DFT results

In5RhYb (space group #123), neutral C_i, supercell size: 28 atoms; r²SCAN; largest shift of a host atom 0.060 Å
In7AlP8 (space group Fmm2), neutral P interstitial, 32-atom cell; r²SCAN; largest shift of a host atom 0.984 Å
AlKO4Si (space group #82), neutral Si_i, supercell size: 28 atoms; r²SCAN; largest shift of a host atom 0.449 Å
AgHfPd2 (space group #123), neutral H_i, supercell size: 32 atoms; r²SCAN; largest shift of a host atom 0.122 Å
In7GaSe4S4 (space group P1), neutral Se interstitial, 32-atom cell; rVV10; largest shift of a host atom 1.555 Å
MgNY3 (space group #221), neutral Y_i, supercell size: 40 atoms; r²SCAN; largest shift of a host atom 0.842 Å
chromium sulfide chloride (space group #59), neutral S_i, supercell size: 24 atoms; r²SCAN+rVV10; largest shift of a host atom 0.470 Å
ScAuO3 (space group Cmmm), neutral Li interstitial, 30-atom cell; r²SCAN; largest shift of a host atom 0.249 Å
AlAsB2P2 (space group #36), neutral Vac_As, supercell size: 72 atoms; r²SCAN; largest shift of a host atom 2.364 Å
Ag3Ba2MgSn4 (space group #115), neutral N_i, supercell size: 30 atoms; r²SCAN; largest shift of a host atom 0.220 Å
paraelectric antimony sulfoiodide, neutral Cu_i, supercell size: 24 atoms; r²SCAN+D3(BJ); largest shift of a host atom 0.192 Å
VNCl4 (space group P-1), neutral N interstitial, 36-atom cell; r²SCAN+D3(BJ); largest shift of a host atom 3.018 Å